Calculated properties

A neutral vacant S site in cubic Bi2Pd3S2 (I2_13) was studied in r²SCAN, where its net moment change per monovacancy (ΔM_vac) equals 0.00 Bohr magnetons.
Within r²SCAN, a neutral O vacancy in Na2BiNbO6 (P21/c) is found to have a net moment change per monovacancy (ΔM_vac) of 0.00 Bohr magnetons.
A neutral vacant Te site in rhombohedral BiHg2K12Te5 (R3m) was studied in r²SCAN+rVV10, where its net moment change per monovacancy (ΔM_vac) equals 0.00 Bohr magnetons.
A neutral vacant Te site in monoclinic SnHgAg2TeS3 (Cm) was studied in r²SCAN+rVV10, where its net moment change per monovacancy (ΔM_vac) equals 0.00 Bohr magnetons.
Within r²SCAN+rVV10, a neutral Cd vacancy in Rb2HgCd2Te4 (Ibam) is found to have a net moment change per monovacancy (ΔM_vac) of 0.00 Bohr magnetons.
Within r²SCAN, a neutral vacant Nb site in orthorhombic RuNbAs (Pnma) is found to have a net moment change per monovacancy (ΔM_vac) of 0.00 Bohr magnetons.
Within r²SCAN, a neutral vacant Rh site in trigonal Rh53Gd25 (P-3m1) is found to have a net moment change per monovacancy (ΔM_vac) of -0.14 Bohr magnetons.
Within r²SCAN+rVV10, a neutral vacant Mo site in trigonal MoSeS (P3m1) is found to have a net moment change per monovacancy (ΔM_vac) of 0.55 Bohr magnetons.
Within PBEsol, a neutral vacant C site in orthorhombic Re2W5C7 (Amm2) is found to have a net moment change per monovacancy (ΔM_vac) of 0.00 Bohr magnetons.
A neutral vacant C site in trigonal Cr3C6Te4 (P-3m1) was studied in r²SCAN, where its net moment change per monovacancy (ΔM_vac) equals -0.23 Bohr magnetons.
A neutral vacant Ag site in rhombohedral AgK4AsSe (R3m) was studied in r²SCAN+rVV10, where its net moment change per monovacancy (ΔM_vac) equals 1 Bohr magnetons.
Within r²SCAN, a neutral vacant O site in cubic Ru3Pb3O11 (Pn-3) is found to have a net moment change per monovacancy (ΔM_vac) of -1.03 Bohr magnetons.
Within r²SCAN, a neutral vacant O site in cubic In5La3O12 (Ia-3d) is found to have a net moment change per monovacancy (ΔM_vac) of 0.00 Bohr magnetons.
A neutral vacant Te site in monoclinic HfGe2MoTe3O2F16 (C2) was studied in r²SCAN+rVV10, where its net moment change per monovacancy (ΔM_vac) equals 0.00 Bohr magnetons.
A neutral vacant O site in cubic Zr4Bi4Ba3K5O24 (P-43m) was studied in r²SCAN, where its net moment change per monovacancy (ΔM_vac) equals 0.00 Bohr magnetons.
A neutral vacant Te site in rhombohedral Mo2HgTe4 (R-3m) was studied in r²SCAN+rVV10, where its net moment change per monovacancy (ΔM_vac) equals 0.00 Bohr magnetons.